First-principles data

We ran DFT-r2SCAN on Fe3Ca2O8 [P-1] and found that its theoretical E_g is 1.18 eV.